Computed values

[PBEsol ΔSCF on r2SCAN+rVV10 geometries] (2×2)-O_fcc/Ir(111) at θ_O = 0.25, surface Ir atom (bonded to H and 9 Ir, and to Si of the adsorbate; 1.1 Å below the adsorbate-free surface's top heavy atom) beside reacted SiH2(NMe2)2 (split into C4H12N2Si (on Ir and O), H (on O) and H (on Ir)), coverage 0.98 per nm² (remark: its lab check passed, but had no case like this; other products may be lower): Ir 4f7/2 binding energy (referenced to the Fermi level, calibrated to one measured line) = 60.43 eV, Ir 4f7/2 binding energy shift relative to the substrate peak = -0.38 eV